Simulation summary

Crystal & Case & Functional & Remark & Mixing enthalpy ΔH$_{mix}$ with respect to Ge$_{2}$Se$_{3}$S and Hf$_{2}$Se$_{3}$S in the same 2D structure [meV atom⁻¹] \\
\hline
HfGeSe$_{3}$S & two-dimensional (2D) nanosheet & LDA & doubtful: it includes the strain energy of another functional's geometry & 72.36 \\